Simulation summary

formula  space group  theory  remark  ΔE_f [eV atom⁻¹]
ZrSnS₂Se₂  Pm, no. 6  PET-MAD-S 1.6 (machine-learned potential)  doubtful: it includes the strain energy of another functional's geometry  -1.04